Simulation summary

HSE06-D3(BJ)//r2SCAN+rVV10 run on fluorinated α-Al2O3(0001) with 10.2 F/nm², ligand transfer F* + SiHCl(CH3)2 → Cl* + SiHF(CH3)2, which hands Cl to a top Al atom (originally bonded to 2 O and 2 F), 1.37 nm² supercell (remark: not checked against measurements; the starting site has a lower form) finished: initial-state adsorption energy E_ads (negative values indicate binding) = -0.77 eV, reaction energy ΔE = E(separated products) − E(separated reactants) = -0.22 eV, energy of the adsorbed products relative to the separated reactants, before desorption = -0.88 eV, desorption energy (E_des) of the gas-phase product = 0.66 eV
r2SCAN+rVV10 run on hydroxylated (101) face of α-cristobalite (SiO2) bearing 4.9 Q³ silanols per nm², etch step (*O)3Si(CH3) + HF(g) → (*O)3SiF + CH4(g) (HF replacing CH3), cell area 1.63 nm² (remark: not checked against measurements) finished: binding energy of the reactant to the surface (negative if bound) = -0.63 eV, reaction energy ΔEr (free reactants → free products) = -1.41 eV, reaction energy E_rxn (separated reactants to separated products, best of the sites sampled) = -1.51 eV, reaction energy ΔEr (free reactants to adsorbed products, desorption excluded) = -1.49 eV, desorption energy of the gas-phase product = 0.08 eV
r2SCAN+rVV10 run on Si(100)-(2×1)-H with singly H-terminated dimer atoms, reaction Si-H* + Si(nPr)(OMe)3 → Si-Si(nPr)(OMe)2* + MeOH (ligand exchange on a hydrogen-ended surface), 1.18 nm² supercell (remark: not checked against measurements) finished: binding energy before reaction (negative if bound) = -0.48 eV, net reaction energy including product desorption, from separated reactants to separated products = 0.62 eV, E(adsorbed products) − E(separated reactants), before desorption = 0.30 eV, E_des of the gaseous product = 0.32 eV
RPBE//r2SCAN+rVV10 run on CaF2(111), ligand transfer F* + Si(CH3)4 → CH3* + SiF(CH3)3, which hands CH3 to a top Ca atom (originally bonded to 7 F), 1.52 nm² cell (remark: not checked against measurements) finished: initial-state adsorption energy E_ads (negative values indicate binding) = 0.23 eV, reaction energy ΔE = E(separated products) − E(separated reactants) = 1.64 eV, energy of the adsorbed products relative to the separated reactants, before desorption = 2.03 eV, desorption energy (E_des) of the gas-phase product = -0.40 eV
HSE06-D3(BJ)//r2SCAN+rVV10 with a ωB97M-V cluster correction run on otherwise H-covered Ge(001)-2×1, reaction PH2C(CH3)3(g) → PHC(CH3)3* + H* (dissociative adsorption) at the two atoms of one dimer (bare Ge and bare Ge), 2.56 nm² cell (remark: not checked against measurements) finished: binding energy before reaction (negative if bound) = -1.54 eV, energy of the product relative to the separated reactants = -2.01 eV
RPBE//r2SCAN+rVV10 run on clean Si(001)-(2×1) with one Ga atom in the nearest equivalent top-layer site not bonded to the reaction site, reaction SiH3CH3(g) → SiH2CH3* + H* (dissociative adsorption) at the two atoms of one dimer (bare Si and bare Si), 2.36 nm² supercell (remark: not checked against measurements) finished: binding energy before reaction (negative if bound) = -0.01 eV, energy of the product relative to the separated reactants = -1.64 eV
rev-vdW-DF2//r2SCAN+rVV10 run on otherwise clean (2×4)-reconstructed (001) surface of GaP with mixed dimers, reaction H2(g) + CH3* → H* + CH4(g) (exchange with a surface group; the molecule's H atom bonds to the surface group's C atom, and the rest of the molecule stays on the surface) at a surface Ga atom, P-H at a neighbouring site, 2.36 nm² periodic surface cell (remark: not checked against measurements) finished: binding energy before reaction (negative if bound) = -0.05 eV, net reaction energy including product desorption, from separated reactants to separated products = -0.35 eV, E(adsorbed products) − E(separated reactants), before desorption = -0.46 eV, E_des of the gaseous product = 0.11 eV
ωB97M-V//r2SCAN+rVV10 run on beta-ZrF4 (100), ligand transfer F* + GeCl4 → Cl* + GeFCl3, which hands Cl to a top Zr atom (originally bonded to 6 F), 1.54 nm² supercell (remark: not checked against measurements) finished: initial-state adsorption energy E_ads (negative values indicate binding) = -0.60 eV, reaction energy ΔE = E(separated products) − E(separated reactants) = 0.37 eV, energy of the adsorbed products relative to the separated reactants, before desorption = -0.34 eV, desorption energy (E_des) of the gas-phase product = 0.71 eV
HSE06-D3(BJ)//r2SCAN+rVV10 run on α-AlF3(01-12) with one added AlF3 unit, ligand transfer F* + SiCl(CH3)3 → Cl* + SiF(CH3)3, which hands Cl to the added Al atom (originally bonded to 5 F), 1.92 nm² cell (remark: not checked against measurements) finished: initial-state adsorption energy E_ads (negative values indicate binding) = -1.09 eV, reaction energy ΔE = E(separated products) − E(separated reactants) = -0.08 eV, energy of the adsorbed products relative to the separated reactants, before desorption = -0.68 eV, desorption energy (E_des) of the gas-phase product = 0.61 eV
RPBE//r2SCAN+rVV10 run on (0001) face of beta-Si3N4 carrying 6.0 NH2 and 6.0 NH groups per square nanometer, etch step (*N)2(*NH)SiCl + H2O(g) → (*N)2SiCl(OH)···*NH2 (H2O adding across the Si-N back bond (to *NH)), cell area 1.50 nm² (remark: not checked against measurements) finished: binding energy of the reactant to the surface (negative if bound) = -0.12 eV, reaction energy E_rxn of product formation at the best site located, referenced to infinitely separated reactants = 1.68 eV
r2SCAN+rVV10 run on GaN(10-10) with each surface Ga terminated by one F and each surface N by one H, etch step *NH + HF(g) → F (on 1 Ga) + *NH-H (HF splitting its H-F bond), cell area 0.99 nm² (remark: not checked against measurements) finished: binding energy of the reactant to the surface (negative if bound) = -0.63 eV, E(product) − E(separated reactants) = 0.71 eV
rev-vdW-DF2//r2SCAN+rVV10 run on Cl-covered Si(001)-2×1, reaction SiH4(g) + Cl* → H* + SiH3Cl(g) (exchange with a surface group; the two bonds swap partners) at a surface Ge atom next to Ge, 2.36 nm² cell (remark: not checked against measurements) finished: binding energy before reaction (negative if bound) = -0.13 eV
HSE06-D3(BJ)//r2SCAN+rVV10 run on otherwise H-covered Si(001)-2×1, with one As atom just under the site, reaction Si2H6(g) → SiH3* + SiH3* (dissociative adsorption) at the two atoms of one dimer (bare Si and bare Si), 2.36 nm² cell (remark: not checked against measurements) finished: binding energy before reaction (negative if bound) = -0.64 eV, energy of the product relative to the separated reactants = -1.86 eV
HSE06-D3(BJ)//r2SCAN+rVV10 run on clean mixed-dimer InP(001)-(2×4) surface, reaction Ga(C2H5)3(g) → Ga(C2H5)2* + C2H5* (dissociative adsorption; Ga(C2H5)2 goes to the P atom and C2H5 to the In atom) at the two atoms of one dimer (bare In and bare P), 2.77 nm² supercell (remark: not checked against measurements) finished: binding energy before reaction (negative if bound) = -1.27 eV, energy of the product relative to the separated reactants = -1.58 eV
r2SCAN+rVV10 run on a-InGaZnO4 with 6.9 OH/nm², etch step *Ga + *OH + HCl(g) → *Ga-Cl + H2O(g) (HCl turning OH into H2O, with its Cl going to Ga), 1.16 nm² supercell (remark: not checked against measurements; one patch of a glass that a learned potential made; the surface is metastable, as it has a lower form) finished: initial-state adsorption energy E_ads (negative values indicate binding) = -0.48 eV, reaction energy ΔE = E(separated products) − E(separated reactants) = -0.75 eV, energy of the adsorbed products relative to the separated reactants, before desorption = -1.45 eV, desorption energy (E_des) of the gas-phase product = 0.70 eV
rev-vdW-DF2//r2SCAN+rVV10 run on 4H-SiC(000-1) with bilayer-height steps and H termination away from the reaction site, reaction SiCl2(g) + CH3* → CH2(SiHCl2)* (insertion in a surface bond) at a surface Si atom at a step's edge, Si-H at a neighbouring site, 2.62 nm² periodic surface cell (remark: not checked against measurements) finished: binding energy before reaction (negative if bound) = -0.64 eV, energy of the product relative to the separated reactants = -1.61 eV
r2SCAN+rVV10 run on hydroxylated m-HfO2(-111) (2.3 terminal OH nm⁻², 2.3 bridging OH nm⁻²), reaction O-Hf(OMe)3* + H2O → O-Hf(OH)(OMe)2* + MeOH (co-reactant's ligand exchange; following O-H* + Hf(OMe)4 → O-Hf(OMe)3* + MeOH; the grafted Hf is bonded to two O of the surface), 1.31 nm² supercell (remark: not checked against measurements) finished: binding energy before reaction (negative if bound) = -1.35 eV, net reaction energy including product desorption, from separated reactants to separated products = 0.14 eV, E(adsorbed products) − E(separated reactants), before desorption = -0.57 eV, E_des of the gaseous product = 0.71 eV